Calculated properties

With r2SCAN, we obtain for the (2 1 0) face of MgAlGe (Pnma, no. 62) a work function of 4.2 eV.